Computed values

| crystal | space group | case | method | cubic-to-harmonic force ratio in percent at classical thermal displacements | percentage of the inverse lifetime of heat-carrying phonons due to four-phonon collisions | coherences' conductivity κ<sub>C</sub> as a percentage of total lattice thermal conductivity |
|---|---|---|---|---|---|---|
| Cs<sub>2</sub>Ni<sub>3</sub>S<sub>4</sub> | Fmmm, #69 | at 600 K | r²SCAN | 29 | 18 | 9 |
| CaRuO4 | Pbcn | at 600 K | r²SCAN | 22 | 24 | 41 |
| Ba11In6O3 | I4/mcm | at 300 K | r²SCAN | 23 | 14 | 38 |
| Pd2In | Pnma | at 300 K | r²SCAN | 22 | 10 | 15 |
| C<sub>2</sub>La<sub>2</sub>N<sub>4</sub>O | C2/c, #15 | at 300 K | r²SCAN | 15 | 9 | 8 |
| Y2AgZnAs2O2 | P-4m2 | at 300 K | r²SCAN | 18 | 9 | 8 |
| Bi4Te5S | Cm | at 300 K | r2SCAN+rVV10 | 21 | 9 | 12 |
| barium hexafluorostannate (BaSnF₆) | R3̄ | at 300 kelvin | r²SCAN | 19 | 16 | 13 |